Simulation summary

crystal; symmetry; system; functional; remark; result
CaC6; P63/mmc; B substituting for C, 8.33% B; rVV10; -; density of states N(E) averaged over approximately EF ± 0.4 eV 0.208 states/eV per atom
orthorhombic Ba4Ag3Ga; Pmm2; neutral vacant Ag site (Va_Ag) (site 1 of 3), 32-atom cell, chemical potentials of the pure elements; r²SCAN; -; formation energy 0.70 eV
In3Ga2AlN6; R3; Cd substituting for Ga (site 1 of 2), 1 in 4; r²SCAN; -; substitution energy E_sub 2.96 eV
monoclinic Mo4ReS9Te; Cm; 2D sheet, 2 monolayers; HSE06+D3(BJ); -; computed VBM–CBM gap 0.00 eV
Ta2Pb2Se3S; Cm; -; PBEsol; -; atomic volume 23.1 Å³/atom
tetragonal TiPt2Cu; P4/mmm; (110) surface plane, thickness t = 4.6 Å; MACE-MPA-0 (machine-learned potential); -; γ_surf 1.34 J/m2
tetragonal Tl2HgSiSe4; I-42m; -; r²SCAN; -; atomic volume 27.7 Å³/atom
rhombohedral Ta7Ir6; R-3m; -; PBEsol; -; "density of states N(E) averaged over approximately EF ± 0.4 eV 0.813 states/eV per atom; arithmetic mean of the Voigt and Reuss shear moduli 134.8 GPa; VRH-averaged elastic modulus E 349.9 GPa; stiffness matrix element C11 506.9 GPa; stiffness matrix element C12 183.6 GPa; stiffness matrix element C13 173.4 GPa"
Hf2PtGa2; C2/m; (100) surface, 9.0 Å film; r²SCAN; -; computed VBM–CBM gap 0.00 eV
triclinic ordered PdSe0.875S0.125; P1; -; r²SCAN; -; "density of states N(E) averaged over approximately EF ± 0.4 eV 0.357 states/eV per atom; excess enthalpy over a mechanical mixture of P42/m PdSe and P42/m PdS 3.852 meV/atom"
tetragonal ScGe2TaO8; I-4m2; -; HSE06; -; "computed widest DOS gap near the Fermi level EF 5.562 eV; computed HOMO-LUMO energy gap ΔEHL 5.562 eV"
WB2; R-3m; neutral B vacancy, 36-atom cell, B-rich; HSE06; doubtful: it includes the strain energy of another functional's geometry; formation energy 3.98 eV